Calculated properties

We ran SevenNet-0 (machine-learned potential) on TaZrTi2O8 (space group Cmm2) (remark: without LO-TO splitting) and found that its highest phonon wavenumber at q = 0 (without LO–TO splitting) is 683 cm⁻¹.